First-principles data

## rhombohedral Co₃Ni₃Cu in R3m
PBEsol results
formation energy: 0.02 eV atom⁻¹